DFT results

Within DD-r2SCAN, N_O in HfO2 [#29] (3-fold Hf-coordinated O site, mean distance 2.10 Å, total magnetic moment 1 μB for q = +2 and 0 μB for q = +1, metastable configuration for q = +2) is found to have a transition level above valence band (+2/+1) of 1.95 eV and a transition level below conduction band (+2/+1) of 4.93 eV.